Computed values

ScInSe2 (space group P63/mmc)
functional: TASK
hole effective mass mh* harmonically averaged over directions: 0.243 m0

trigonal CsRb2Cl3 (space group P-3m1)
functional: r²SCAN
remark: doubtful
hole effective mass mh* harmonically averaged over directions: 1.875 m0

tetragonal MgHg2BeTe4 (space group P-4m2)
functional: r2SCAN+SOC
hole effective mass mh* harmonically averaged over directions: 0.158 m0

monoclinic Al2SiGeTe6 (space group Cm)
functional: r2SCAN+rVV10
hole effective mass mh* harmonically averaged over directions: 0.360 m0
highest phonon frequency at q = 0 for the cell used in the calculation: 408.3 cm-1
mixing energy relative to AlSiTe3 and AlGeTe3 in the C2/m structure: 0.792 meV atom⁻¹

rhombohedral Mg2Zn3O5 (space group R3m)
functional: r²SCAN
hole effective mass mh* harmonically averaged over directions: 0.933 m0

wurtz-stannite Ag2CdSiS4
functional: MS-PBEl
hole effective mass mh* harmonically averaged over directions: 0.973 m0

tetragonal Cu2GaBS4 (space group I-4)
functional: r2SCAN+SOC
hole effective mass mh* harmonically averaged over directions: 0.902 m0

trigonal HfTiSi2C4 (space group P3m1)
functional: r2SCAN+D3(BJ)
hole effective mass mh* harmonically averaged over directions: 1.557 m0